a monoclinic potassium thallium phosphide K₂TlP₇(311̄) slab in Cc was studied in r2SCAN+rVV10 (remark: may be polar), where its surface energy σ equals 0.36 J/m^2.